DFT results

hcp Co, (V<sub>Co</sub> + Si<sub>Co</sub>) complex, in the lowest-energy configuration along its migration path | RPBE | local moment on the solute: -0.1 μB | change in the total moment from the defect: -3.6 μB